We ran PBEsol+D3(BJ) on AuCuIn2O4 (P-6m2) (at 4 GPa) and found that its atomic volume is 13.7 Å^3/atom. We ran DFT (LDA) on TaNbMo2 (Pm) and found that its atomic volume is 16.1 Å^3/atom. When tetragonal SrAl2Te4 (No. 97) is calculated with DFT-r2SCAN, the atomic volume is 33.9 Å^3/atom. When MgSc2SnO6 (R3) (at 8 GPa) is calculated with SCAN+rVV10, the atomic volume is 11.0 Å^3/atom. When orthorhombic Mg2ScTi3C2Sn2 (No. 69) is calculated with DFT-HSE06, the atomic volume is 16.0 Å^3/atom. When cubic ScHfRuCo (No. 216) is calculated with DFT-r2SCAN, the atomic volume is 15.9 Å^3/atom. When ScTi3N4 (Pm-3m) is calculated with HISS, the atomic volume is 9.6 Å^3/atom. We ran r²SCAN+D3(BJ) on 1T-NbS2 and found that its atomic volume is 19.3 Å^3/atom. We ran DFT-PBEsol on tetragonal NaLiAg2HfS4 (No. 111) (-2% biaxial strain in the (001) plane) and found that its atomic volume is 23.4 Å^3/atom. We ran PET-OMat-S (machine-learned potential) on orthorhombic ordered Ni3Sb0.5As0.5 (No. 65) and found that its atomic volume is 12.2 Å^3/atom. When orthorhombic AlB2P2As (No. 44) (-0.5% biaxial strain in the (100) plane) is calculated with MACE-MPA-0 (machine-learned potential), the atomic volume is 14.9 Å^3/atom. We ran DFT-r2SCAN on Sc2ZrAlN (P4/mmm) and found that its atomic volume is 17.2 Å^3/atom.